DFT results

scandium trialuminide (Al<sub>3</sub>Sc) (space group Pm-3m, no. 221), freestanding 4.01 nm thick membrane with (111) surface orientation, made, 17 atomic layers, 300 K, current along [10-1] by PBEsol on rescaled r2SCAN geometries (remark: not checked against measurements) → ballistic conductance per width (Fermi level shifted by -0.2 eV) 22.2 G₀/nm, ballistic conductance per width (Fermi level shifted by -0.1 eV) 21.3 G₀/nm, ballistic conductance per width (Fermi level shifted by +0.1 eV) 19.8 G₀/nm, ballistic conductance per width (Fermi level shifted by +0.2 eV) 19.6 G₀/nm
the reaction Ru(CH3)F4* + H* → RuF4* + CH4* on Ru(0001) by optB88-vdW//rev-vdW-DF2 (remark: the same calculation in rev-vdW-DF2 missed its lab check) → activation barrier from the separately adsorbed reactants 1.24 eV
bare molybdenum(110), reaction Ru(EtCp)(dmpd) → Ru(EtCp)* + dmpd* (Ru(EtCp)(dmpd) = (2,4-dimethylpentadienyl)(ethylcyclopentadienyl)ruthenium), 1.12 nm² cell by optB88-vdW//r2SCAN+rVV10 (remark: not checked against measurements) → reaction energy (from the separated reactants to the adsorbed products) -4.82 eV
free-standing θ-Al<sub>2</sub>O<sub>3</sub>(100) slab (C2/m) with 6 cation layers, indexed on a 11.8 × 2.9 × 5.6 Å cell, 2×1 cell, with 1 NH3 taken up on each face per 33 Å² cell by r2SCAN+rVV10 (remark: not checked against measurements) → change from the bulk in the spacing between cation layers 1 and 2 (counted from the surface, mean of both faces) 0.0 %, change from the bulk in the spacing between cation layers 2 and 3 (counted from the surface, mean of both faces) -0.6 %, change from the bulk in the spacing between cation layers 3 and 4 (counted from the surface, mean of both faces) 0.0 %
non-crystalline In–Ga–Zn oxide with [In]:[Ga]:[Zn] = 5:1:3, O atom (bonded to 1 In and 2 Zn at 2.02 to 2.20 Å), defect-free, quenched sample 3 by r2SCAN with semicore states (remark: such values missed their lab check; a learned potential made the glass) → quadrupole coupling C_Q of ¹⁷O -2.12 MHz
gaseous SnMeCl3⁺, doublet, cation of: trichloro(methyl)tin by ωB97X-D3(BJ) → Sn-C distance 2.438 Å, Sn-Cl distance (center to ligand) 2.239 Å, C-Sn-Cl angle 99 degrees, Cl-Sn-Cl angle 118 degrees
zinc–oxygen bond breaking in Zn(OH)(H<sub>2</sub>O)<sub>2</sub>–OZn(OH)(H<sub>2</sub>O)<sub>2</sub> on reaction with NH<sub>3</sub> in water (cluster model of an oxide of indium, gallium, zinc or tin, for example IGZO or ITO), 3 further explicit waters, etchant at 1 mol/L, a path on which the metal first binds the new group by B3LYP-D4/C-PCM (remark: this method missed its lab check; the metal has fewer neighbors than in many solids, so may react far more easily than its film; the metal may hold too few waters; ωB97M-V's barriers on metals are below measured ones; forms with a further bridge, which can be much lower, were left out) → Gibbs energy rise at 25 °C (between the two points that set ωB97M-V's barrier) 40.4 kJ/mol
Pt(111) + 5.0 Br/nm² (adsorbed on the bare surface), reaction HBr(g) → Br(surface) + 1/2 H2(g), 0.80 nm² cell by RPBE//r2SCAN+rVV10 (remark: r2SCAN+rVV10 missed its lab check; r2SCAN+rVV10's magnetism here may be an artefact) → mean reaction energy (from zero up to this coverage) -0.36 eV
O-deficient site (V_O) with added N close to the a-HfO<sub>2</sub>/a-InGa<sub>3</sub>Zn<sub>2</sub>O<sub>8</sub> interface, 6.3 Å into the amorphous InGa3Zn2O8 from interface 1 by HSE (remark: one site in one model; this method missed its lab check) → isotropic N-14 hyperfine coupling of the atom with the most spin (charge state 0) 33.3 MHz
trimolybdenum silicide (Mo<sub>3</sub>Si) (space group Pm-3n, no. 223), random distribution of silicon vacancies, 12.0 per 100 lattice sites, or 48% of the Si sites by GGA-PBEsol → typical distance from Si to the nearest Si 4.12 Å, typical distance from Si to the nearest Mo 2.67 Å, typical distance from Mo to the nearest Mo 2.38 Å
SiHN(CH3)2 adsorbed on Si-terminated NbSi2(10-12) by rev-vdW-DF2 (remark: this method missed its lab check) → formation energy (against CH4(g), NH3(g), SiH4(g) and H2(g)) 0.18 eV
gas-phase dissociative electron attachment e⁻ + SiMe3(vinyl) → SiMe2(vinyl)⁻ + CH3 by r2SCAN-D4//ωB97X-D3(BJ) (remark: not checked against measurements) → thermochemical threshold energy at 0 K 2.65 eV